aqueous conversion of [Ce(C10H12N2O8)(H2O)2]⁻ (distorted dodecahedral, doublet, ligand bound by 2 amine N and 4 carboxyl O) to [Ce(C10H12N2O8)]⁻ (octahedral, doublet, ligand bound by 2 amine N and 4 carboxyl O), balanced by liquid water; ligand, in any protonation state: ethylenediaminetetraacetate by LC-ωPBE-D3(BJ)/SMD//B3LYP-D4 with no outer waters (remark: not checked against measurements) => ΔG° at 25 °C 3.9 kJ/mol
clean W(110), reaction Ta(NtBu)(NMe2)3 → C10H26N4Ta* + H* (by C-H scission; Ta(NtBu)(NMe2)3 = (tert-butylimido)tris(dimethylamido)tantalum) at a full inhibitor layer of butanethiol (bound by BuSH → C4H9* + S* + ½ H2; 2.7 per nm²), less one molecule per cell,, 1.48 nm² periodic slab, gas held at 10 Pa by transition-state theory on optB88-vdW//r2SCAN+rVV10 (remark: not checked against measurements; an unconfirmed saddle; the inhibitors move aside, over an unknown barrier; with estimated vibrations) => Arrhenius activation energy referenced to the adsorbed state at 250 °C 0.76 eV, log10(k/s⁻¹) from the adsorbed state at 250 °C 5.9, log10 of the back-reaction rate constant in s⁻¹ at 250 °C -0.9, log10 γ (γ = reaction probability per collision) at 250 °C -7.8
Cu (Fm-3m, No. 225), bound vacancy–sulfur pair, S coordination: 12 Cu, incl. E_f(vacancy), S source: S2 gas by PBEsol on rescaled r2SCAN geometries (remark: not checked against measurements) => E_sol (no ZPE) -0.20 eV, zero-point-corrected dissolution energy (zero-point term from r²SCAN) -0.21 eV
Hf(NMe2)4 adsorbed on TiN(111), with a full layer of NH in the places of the next N, adsorbed without dissociation, 0.68/nm² by r2SCAN+rVV10 (remark: not checked against measurements; an idealized termination) => electronic adsorption energy ΔE_ads, exothermic negative -0.87 eV
CuS2 (Pnnm), (111) top surface, current in that plane and perpendicular to [10-1], single crystal with fully diffuse surfaces by r2SCAN + a Boltzmann size-effect model (remark: not checked against measurements; its bulk resistivity comes from a calculation that missed its lab check) => resistivity at 295 K for a film thickness of 5 nm 41.0 uOhm cm, resistivity at 295 K for a film thickness of 10 nm 32.8 uOhm cm, resistivity at 295 K for a film thickness of 20 nm 28.8 uOhm cm
an adlayer of NH on N-terminated ε-TaN(10-11), 1.12 nm² cell by RPBE//rev-vdW-DF2 (remark: not checked against measurements; the surface itself rearranges; a forced packing, past saturation) => mean energy of formation per adsorbate from NH3(g) and H2(g) at 16.1 per nm² 1.02 eV, mean energy of formation per adsorbate from NH3(g) and H2(g) at 17.0 per nm² 1.13 eV
low quartz (SiO2), N_O–Cu_i pair, charge +1, spin 1/2, about C1 symmetry, nucleus: N with 2 Si at 1.68 Å and 1 Cu at 1.82 Å, part of the defect, 1.82 Å from the atom with the most spin by HSE06 => ¹⁴N Fermi contact hyperfine constant 6.91 MHz, dipolar hyperfine coupling T of ¹⁴N (A∥ = A_iso + 2T) 10.7 MHz, ¹⁴N nuclear quadrupole coupling constant -1.78 MHz, quadrupolar asymmetry parameter ηQ 0.72, ∫(ρ↑ − ρ↓) dV over the atom's Voronoi cell 0.207 electrons, integrated s spin density inside the atomic PAW sphere 0.005 electrons
one F atom replacing one O atom in amorphous In-Ga-Zn oxide (In:Ga:Zn atomic ratio 1:4:1), Fermi level at the conduction-band minimum, relative to ½F2 and ½O2 by HSE06 (relaxed in HSE06) (remark: a learned potential made the glass; not checked against measurements; some of its traps are shallow in r2SCAN, and may ionise in a larger cell) => standard deviation of the formation energy over sites, charge state -1 0.29 eV
surface obtained from bare a-InGaZnO4 by exchanging 7.7 O per nm² for 2 F apiece, reaction O(surface) + 2 HF(g) → 2 F(surface) + H2O(g), 1.16 nm² supercell by RPA@PBEsol//r2SCAN+rVV10 (remark: not checked against measurements; a rebuilt layer, which a real surface needn't reach; one patch of a glass that a learned potential made) => mean reaction energy between zero coverage and this coverage -1.54 eV
AlN(0001) with 0.75 ML NH2 + 0.25 ML NH3 on the surface Al atoms, reaction N-H* + Mo(cht)(CO)3 → N-Mo(CO)3(cht·H)* (Mo(cht)(CO)3 = tricarbonyl(cycloheptatriene)molybdenum), surface cell area 1.00 nm² by HSE06-D3(BJ)//r2SCAN+rVV10 (remark: r2SCAN+rVV10 missed its lab check on barriers; the polar slab has an unscreened field) => transition-state energy relative to the adsorbed state 2.93 eV, saddle-point energy relative to the isolated reactants 2.19 eV
H-passivated GaN(0001), reaction H* + H* → H2(g) (recombinative desorption) at two neighbouring top atoms (Al-H and Ga-H), H adatoms at 0.75 per surface atom, 1.05 nm² cell by RPBE//r2SCAN+rVV10 (remark: r2SCAN+rVV10 missed its lab check on barriers) => forward reaction barrier, Ea,fwd 1.78 eV, backward barrier from the adsorbed products 0.03 eV, ΔE‡_overall, largest rise from any state to a subsequent one, desorption step included 1.79 eV
tetragonal (P42/nmc) Hf0.5Zr0.5O2 with Y on 6.25% of the cation sites, Ti on 3.12% of the cation sites and compensating vacancies on 1.56% of the O sites, stress-free, one quasi-random Zr15Hf14Y2TiO63 cell by r2SCAN+rVV10 (remark: not checked against measurements) => shortest edge length of the pseudo-cubic unit cell 5.081 angstrom, intermediate pseudocubic lattice parameter 5.082 angstrom, longest pseudocubic lattice parameter 5.159 angstrom
free-standing (110) film of 8 cation layers cut from zinc blende (F-43m) GaN, indices in the a, b, c = 4.5, 4.5, 4.5 Å setting, adsorbate-free by HSE06 on r2SCAN+rVV10 geometries (remark: not checked against measurements) => specific surface energy (mean of both faces) 1.93 J/m2, excess energy over wurtzite bulk (P63mc) 449.7 meV per cation, energy of the crystal that it was cut from relative to the bulk wurtzite (P63mc) phase 18.1 meV per cation, size of the vacuum-level shift from one face to the other 0.00 eV
formation of the HfCl2(O2CH)⁺/Cl⁻ ion pair in electron collisions with free HfCl3(O2CH) molecules by B2GP-PLYP-D3(BJ)//ωB97X-D3(BJ) (remark: not checked against measurements) => minimum energy thermochemically required for the reaction at 0 K 8.35 eV
single Zn adatom on suspended graphene containing a divacancy with its 4 edge atoms alternately replaced by N and O, adsorbed state, 70-atom supercell of the sheet by r2SCAN+rVV10 => work function of the atom-bearing side 3.98 eV
Ca/Hf co-doped zinc-blende AlN (25% Ca and 25% Hf, as fractions of cation sites), fully relaxed, single Al24Ca12Hf12N48 SQS by r2SCAN+rVV10 => effective coordination of N atoms 3.3, average length of bonds to N 1.982 angstrom